Calculated properties

Task: estimate the HSE06 hybrid DFT result for Y2AgAuTi4O12 (No. 6) (remark: doubtful: it includes the strain energy of another functional's geometry).
Answer: enthalpy of mixing ΔH_mix from the Pmn21 end members YAuTi2O6 and YAgTi2O6 7.086 meV atom⁻¹

Q: What does SCAN give for beta-Si3N4 (No. 176)?
A: The calculated widest DOS gap near the Fermi level EF is 4.919 eV and the calculated ε(lowest unoccupied) − ε(highest occupied) is 4.919 eV.
As measured, Si3N4 (amorphous) has a band gap of 5.0 eV (approximate value).